We ran RPBE ΔSCF on r2SCAN+rVV10 geometries on a surface Mo atom (bonded to 10 Mo, and to C of the adsorbate; 0.1 Å above the adsorbate-free surface's top heavy atom) beside intact adsorbed MeCHO on clean Mo(110) (coverage = 0.89/nm2) and found that its Mo 3d5/2 core-level binding energy relative to EF (calibrated against one experimental peak) is 227.76 eV and its Mo 3d5/2 core-level shift with respect to the substrate line is -0.14 eV.